First-principles data

BiSb$_3$Se$_4$Te$_2$ in Pm, no. 6, freestanding sheet, layer count 2 by PBE+D3(BJ) => ionization potential (IP) 5.1 eV
Ga2AlSb3 in P3m1, (11-20) surface, 6.6 Å film by r²SCAN => ionization potential (IP) 4.9 eV
HSi$_3$, freestanding sheet, F-terminated in place of the outermost H by HSE06 => ionization potential (IP) 7.2 eV
BaMgC2O6 in R-3m, (11-20) surface, 5.0 Å film by HSE06@PBE => ionization potential (IP) 7.9 eV
TaVO5 in P21/m, (010) surface, 5.6 Å film by vdW-DF-cx => ionization potential (IP) 6.7 eV
CMgSnTe, film with its surfaces parallel to the (11$\bar{2}$0) planes, ca. 8 Å thick, in the ordered crystal's own setting by revPBE+D3(BJ) => ionization potential (IP) 4.5 eV
skippenite (Bi2Se2Te) in R-3m, sheet, 1 layer by PBE0@PBE => ionization potential (IP) 6.6 eV
thortveitite (O$_7$Sc$_2$Si$_2$) in C2/m, no. 12, (110) surface plane, t$_{film}$ = 10.3 Å by PBEsol => ionization potential (IP) 7.1 eV
AlO$_4$ScZn (11$\bar{2}$0) surface in R3m, no. 160, t$_{film}$ = 4.8 Å by PBE => ionization potential (IP) 5.6 eV
ordered Hf$_{0.5}$Zr$_{0.5}$Se$_2$ in P2$_1$/m, no. 11, freestanding sheet, layer count 2 by PBE+D3(BJ) => ionization potential (IP) 5.5 eV
In$_2$NP (11$\bar{2}$0) surface in P3m1, no. 156, t$_{film}$ = 7.8 Å by WC => ionization potential (IP) 5.3 eV
B1 AlN (110) surface, t$_{film}$ = 10.0 Å by LAK => ionization potential (IP) 4.7 eV [measured: AlN (P63mc): ionisation energy 9.5 eV (air-exposed epitaxial film, unchanged after sputter and anneal, synchrotron ARUPS)]